Computed values

[r²SCAN] ZrGaH [Pnma, orthorhombic]: electrons per atom (filled shells, Zr 4d) = 3.1, band centre from the Fermi level (filled shells, Zr 4d) = -3.08 eV, electrons per atom (filled shells, Ga 4s) = 1.0, band centre from the Fermi level (filled shells, Ga 4s) = -7.57 eV, electrons per atom (filled shells, Ga 4p) = 2.3, band centre from the Fermi level (filled shells, Ga 4p) = -3.55 eV
[r²SCAN+rVV10] BaIn3Bi [I4mm, tetragonal]: electrons per atom (filled shells, Ba 5p) = 6.0, band centre from the Fermi level (filled shells, Ba 5p) = -14.56 eV, electrons per atom (filled shells, In 5s) = 1.2, band centre from the Fermi level (filled shells, In 5s) = -5.40 eV, electrons per atom (filled shells, In 5p) = 2.1, electrons per atom (filled shells, Bi 6s) = 1.8
[r²SCAN] LiCaAlSi2 [I-4m2, tetragonal]: electrons per atom (filled shells, Al 3p) = 2.3, band centre from the Fermi level (filled shells, Al 3p) = -4.27 eV, electrons per atom (filled shells, Si 3p) = 3.5, band centre from the Fermi level (filled shells, Si 3p) = -3.19 eV
[r²SCAN] Ba2PmSbO6 [Fm-3m, cubic]: electrons per atom (filled shells, Sb 5p) = 1.1, band centre from the valence band top (filled shells, Sb 5p) = -3.87 eV, electrons per atom (filled shells, O 2p) = 5.1, band centre from the valence band top (filled shells, O 2p) = -1.58 eV
[r²SCAN] VRu2Zn [Fm-3m, cubic]: electrons per atom (filled shells, V 3d) = 3.8, band centre from the Fermi level (filled shells, V 3d) = -2.21 eV, electrons per atom (filled shells, Ru 4d) = 7.5, band centre from the Fermi level (filled shells, Ru 4d) = -2.34 eV, electrons per atom (filled shells, Zn 3d) = 9.9, band centre from the Fermi level (filled shells, Zn 3d) = -6.87 eV
[r²SCAN] Sc3TaAl8 [R3m, rhombohedral]: electrons per atom (filled shells, Sc 3d) = 1.9, band centre from the Fermi level (filled shells, Sc 3d) = -1.61 eV, electrons per atom (filled shells, Ta 5d) = 4.1, band centre from the Fermi level (filled shells, Ta 5d) = -1.78 eV, electrons per atom (filled shells, Al 3p) = 2.4, band centre from the Fermi level (filled shells, Al 3p) = -3.77 eV
[r²SCAN] NiPd6Sn [P4/mmm]: electrons per atom (filled shells, Sn 5p) = 2.4, band centre from the Fermi level (filled shells, Sn 5p) = -4.29 eV
[r²SCAN+rVV10] Rb2HgTeO4 [I-4, tetragonal]: electrons per atom (filled shells, Rb 4p) = 6.0, band centre from the valence band top (filled shells, Rb 4p) = -9.52 eV, electrons per atom (filled shells, Hg 5d) = 10, band centre from the valence band top (filled shells, Hg 5d) = -4.29 eV, electrons per atom (filled shells, Te 5s) = 0.7, band centre from the valence band top (filled shells, Te 5s) = -8.41 eV
[r²SCAN+rVV10] CuSc6Br10 [P-1]: electrons per atom (filled shells, Cu 3d) = 9.5, band centre from the Fermi level (filled shells, Cu 3d) = -4.21 eV, electrons per atom (filled shells, Sc 3d) = 1.8, band centre from the Fermi level (filled shells, Sc 3d) = -2.99 eV, electrons per atom (filled shells, Br 4p) = 5.4, band centre from the Fermi level (filled shells, Br 4p) = -5.39 eV
[r²SCAN+rVV10] C6H8N3O9PPb [P-1, triclinic]: electrons per atom (filled shells, Pb 6s) = 1.9, band centre from the valence band top (filled shells, Pb 6s) = -4.63 eV, electrons per atom (filled shells, Pb 6p) = 0.9, band centre from the valence band top (filled shells, Pb 6p) = -3.72 eV, electrons per atom (filled shells, C 2p) = 2.9, band centre from the valence band top (filled shells, C 2p) = -4.51 eV
[r²SCAN+U+rVV10] Cs6ZnFeO5 [Cm, monoclinic]: electrons per atom (filled shells, O 2p) = 5.3, band centre from the valence band top (filled shells, O 2p) = -1.81 eV
[r²SCAN] TaVB3 [Cmcm, orthorhombic]: electrons per atom (filled shells, Ta 5d) = 4.0, band centre from the Fermi level (filled shells, Ta 5d) = -4.97 eV, electrons per atom (filled shells, V 3d) = 3.9, band centre from the Fermi level (filled shells, V 3d) = -2.59 eV, electrons per atom (filled shells, B 2p) = 2.6, band centre from the Fermi level (filled shells, B 2p) = -5.88 eV
[r²SCAN] HfMnSi [P-62m, hexagonal]: electrons per atom (filled shells, Hf 5d) = 3.3, band centre from the Fermi level (filled shells, Hf 5d) = -2.44 eV, electrons per atom (filled shells, Mn 3d) = 5.7, band centre from the Fermi level (filled shells, Mn 3d) = -2.53 eV, electrons per atom (filled shells, Si 3p) = 3.2, band centre from the Fermi level (filled shells, Si 3p) = -3.41 eV
[r²SCAN] Rb3KCd2H8 [P-3m1, trigonal]: electrons per atom (filled shells, Rb 4p) = 6.0, band centre from the valence band top (filled shells, Rb 4p) = -10.32 eV, electrons per atom (filled shells, K 3p) = 6.0, band centre from the valence band top (filled shells, K 3p) = -12.77 eV, electrons per atom (filled shells, Cd 4d) = 10, band centre from the valence band top (filled shells, Cd 4d) = -6.67 eV
[r²SCAN] Ca3Ir3Si8 [F-43m, cubic]: electrons per atom (filled shells, Ir 5d) = 8.2, band centre from the Fermi level (filled shells, Ir 5d) = -3.17 eV, electrons per atom (filled shells, Si 3p) = 2.9, band centre from the Fermi level (filled shells, Si 3p) = -3.60 eV
[r²SCAN+rVV10] C9H7BrCl3N3 [P21, monoclinic]: electrons per atom (filled shells, C 2p) = 2.5, band centre from the valence band top (filled shells, C 2p) = -5.44 eV, electrons per atom (filled shells, H 1s) = 0.6, band centre from the valence band top (filled shells, H 1s) = -5.29 eV, electrons per atom (filled shells, N 2p) = 3.3, band centre from the valence band top (filled shells, N 2p) = -4.76 eV
[r²SCAN+U+rVV10] monoclinic CoC2O4·2H2O: electrons per atom (filled shells, Co 3d) = 7.2, band centre from the valence band top (filled shells, Co 3d) = -2.14 eV, electrons per atom (filled shells, H 1s) = 0.4, band centre from the valence band top (filled shells, H 1s) = -7.72 eV, electrons per atom (filled shells, C 2p) = 1.9, band centre from the valence band top (filled shells, C 2p) = -7.07 eV
[r²SCAN+rVV10] Rb2CoMnS4 [Fddd]: electrons per atom (filled shells, S 3p) = 4.8, band centre from the Fermi level (filled shells, S 3p) = -3.19 eV
[r²SCAN+rVV10] Rb5N2I4 [P2/m]: electrons per atom (filled shells, Rb 4p) = 6.0, band centre from the valence band top (filled shells, Rb 4p) = -13.22 eV, electrons per atom (filled shells, N 2p) = 3.4, band centre from the valence band top (filled shells, N 2p) = -6.78 eV, electrons per atom (filled shells, I 5p) = 5.7, band centre from the valence band top (filled shells, I 5p) = -4.23 eV
[r²SCAN] ScHfS3 [P-6c2, hexagonal]: electrons per atom (filled shells, Sc 3d) = 1.8, electrons per atom (filled shells, Hf 5d) = 2.8, electrons per atom (filled shells, S 3p) = 4.7, band centre from the Fermi level (filled shells, S 3p) = -4.28 eV
[r²SCAN+U+rVV10] V3SBr6Cl [Cm, monoclinic]: electrons per atom (filled shells, Cl 3p) = 5.5, band centre from the valence band top (filled shells, Cl 3p) = -3.83 eV
[r²SCAN+U] KCo(SO4)2 [C2/m, monoclinic]: electrons per atom (filled shells, K 3p) = 6.0, band centre from the valence band top (filled shells, K 3p) = -10.64 eV, electrons per atom (filled shells, Co 3d) = 6.8, band centre from the valence band top (filled shells, Co 3d) = -4.70 eV, electrons per atom (filled shells, S 3p) = 1.2, band centre from the valence band top (filled shells, S 3p) = -6.10 eV
[r²SCAN] Nd2MgSnO6 [P21/c, monoclinic]: electrons per atom (filled shells, Nd 5d) = 1.2, band centre from the valence band top (filled shells, Nd 5d) = -2.05 eV, electrons per atom (filled shells, Sn 5s) = 0.6, band centre from the valence band top (filled shells, Sn 5s) = -5.88 eV, electrons per atom (filled shells, Sn 5p) = 0.9, band centre from the valence band top (filled shells, Sn 5p) = -3.25 eV
[r²SCAN] HfGaSi [Cmcm, orthorhombic]: electrons per atom (filled shells, Hf 5d) = 3.3, band centre from the Fermi level (filled shells, Hf 5d) = -2.65 eV, electrons per atom (filled shells, Ga 4s) = 1.0, band centre from the Fermi level (filled shells, Ga 4s) = -6.30 eV, electrons per atom (filled shells, Ga 4p) = 2.1, band centre from the Fermi level (filled shells, Ga 4p) = -3.31 eV